With r²SCAN on HSE06 geometries, we obtain for a N vacancy defect paired with Sc substituting for Al in wurtzite AlN (charge -2, spin 1/2, about C1 symmetry, nucleus: N with 4 Al at 1.85 to 1.98 Å, 3.55 Å from the atom with the most spin) a ¹⁴N quadrupole coupling constant e²qQ/h of -0.28 MHz and a spin-up minus spin-down electron count in the atom's Voronoi cell of 0.051 electrons.